Simulation summary

At the DFT-r2SCAN level, Y2ZnGa5 (I4mm) shows a formation energy of -0.5 eV per atom.